Computed values

Ti3B2 (P4/mbm) (on the lattice of V3B2) was studied in r²SCAN, where its resistivity from phonons at 300 K (in the basal plane) equals 33.72 μΩ cm, its resistivity from phonons at 300 K (along c) equals 37.85 μΩ cm, its electron-phonon coupling constant λ equals 0.719 and its electrons' mean free path at 300 K equals 2.454 nm.

Within r²SCAN, BNiRh2Y (P4/mmm) (remark: doubtful) is found to have a resistivity from phonons at 300 K (in the basal plane) of 10.32 μΩ cm, a resistivity from phonons at 300 K (along c) of 20.36 μΩ cm, an electron-phonon coupling constant λ of 0.061 and an electrons' mean free path at 300 K of 100.2 nm.

CuNiSr2 (R3m) was studied in r²SCAN, where its resistivity from phonons at 300 K (in the basal plane) equals 10.52 μΩ cm, its resistivity from phonons at 300 K (along c) equals 13.95 μΩ cm, its electron-phonon coupling constant λ equals 0.166 and its electrons' mean free path at 300 K equals 15.61 nm.

Mo3N (P6_322) was studied in PBEsol, where its resistivity from phonons at 300 K (in the basal plane) equals 49.87 μΩ cm, its resistivity from phonons at 300 K (along c) equals 44.82 μΩ cm, its electron-phonon coupling constant λ equals 0.775 and its electrons' mean free path at 300 K equals 2.382 nm.

Hf2NPd (R-3m) was studied in r²SCAN, where its resistivity from phonons at 300 K (in the basal plane) equals 28.99 μΩ cm, its resistivity from phonons at 300 K (along c) equals 70.02 μΩ cm, its electron-phonon coupling constant λ equals 0.607 and its electrons' mean free path at 300 K equals 3.631 nm.

Within r²SCAN, BaGeSi2Zn (I-4m2) is found to have a resistivity from phonons at 300 K (in the basal plane) of 30.10 μΩ cm, a resistivity from phonons at 300 K (along c) of 402.7 μΩ cm, an electron-phonon coupling constant λ of 0.855 and an electrons' mean free path at 300 K of 4.799 nm.

Within PBEsol, HfW3 (P4/mmm) (on the lattice of HfNb3) is found to have a resistivity from phonons at 300 K (in the basal plane) of 13.91 μΩ cm, a resistivity from phonons at 300 K (along c) of 15.01 μΩ cm, an electron-phonon coupling constant λ of 0.606 and an electrons' mean free path at 300 K of 5.896 nm.

Ir3Y2Zn (R-3m) was studied in r²SCAN, where its resistivity from phonons at 300 K (in the basal plane) equals 68.50 μΩ cm, its resistivity from phonons at 300 K (along c) equals 44.06 μΩ cm, its electron-phonon coupling constant λ equals 0.724 and its electrons' mean free path at 300 K equals 2.868 nm.

Y2S (P4/nmm) was studied in r²SCAN, where its resistivity from phonons at 300 K (in the basal plane) equals 55.52 μΩ cm, its resistivity from phonons at 300 K (along c) equals 62.25 μΩ cm, its electron-phonon coupling constant λ equals 0.328 and its electrons' mean free path at 300 K equals 5.067 nm.

Within r²SCAN, GaHfZr4 (P4/mmm) is found to have a resistivity from phonons at 300 K (in the basal plane) of 45.63 μΩ cm, a resistivity from phonons at 300 K (along c) of 112.1 μΩ cm, an electron-phonon coupling constant λ of 0.843 and an electrons' mean free path at 300 K of 2.404 nm.

Within r²SCAN, NbTa2W3 (P4/mmm) is found to have a resistivity from phonons at 300 K (in the basal plane) of 6.643 μΩ cm, a resistivity from phonons at 300 K (along c) of 8.023 μΩ cm, an electron-phonon coupling constant λ of 0.450 and an electrons' mean free path at 300 K of 11.02 nm.

B4N3As (P3m1) (+2.4% biaxial strain in the (0001) plane, other dimensions held) was studied in r²SCAN, where its resistivity from phonons at 300 K (in the basal plane) equals 60.77 μΩ cm, its resistivity from phonons at 300 K (along c) equals 154.2 μΩ cm and its electrons' mean free path at 300 K equals 6.380 nm.